Calculated properties

## Rh-Fe-Sn compound Rh₂FeSn (I4/mmm)
DFT-r2SCAN results
net magnetization: 1.03 μB/atom
experiment: saturation moment per atom 0.925 μB (tetragonally distorted Heusler, 4.2 K)

## Fe-Rh compound Fe₅Rh (Cmmm)
DFT-r2SCAN results
net magnetization: 2.48 μB/atom

## ytterbium nickel carbide (Yb₄Ni₂C₅) (Pmm2)
DFT-r2SCAN results
net magnetization: 0.00 μB/atom

## Mo2Ni3Ge (P63/mmc)
DFT-r2SCAN results
net magnetization: 0.00 μB/atom

## Sc6Zr2O (C2/m)
DFT-r2SCAN results
net magnetization: 0.00 μB/atom

## strontium scandium aluminum oxide (Sr₃ScAl₂O₈) (C2/c)
DFT-r2SCAN results
net magnetization: 0.07 μB/atom

## C16H28CoN10O10 (P-1)
r2SCAN+rVV10 results
net magnetization: 0.05 μB/atom

## barium cobalt plutonium oxide (BaCoPuO₆) (P-31c)
r2SCAN+U results
net magnetization: 0.11 μB/atom

## Gd-Pt-In compound GdPt₄In (F-43m)
DFT-r2SCAN results
net magnetization: 1.18 μB/atom

## YTiSi (Pnma)
DFT-r2SCAN results
net magnetization: 0.63 μB/atom

## Ni(OH)2 (Cm)
r2SCAN+U results
net magnetization: 0.00 μB/atom

## plutonium rhodium hydride (PuRhH₅) (Immm)
DFT-r2SCAN results
net magnetization: 0.73 μB/atom